First-principles data

crystal, space group, functional, remark, mixing energy relative to RbMnF3 and KMnF3 in the Pm-3m structure [meV/atom]
KRbMn2F6, Fm-3m, PBEsol+U, not the ground state; doubtful: it includes the strain energy of another functional's geometry, 0.681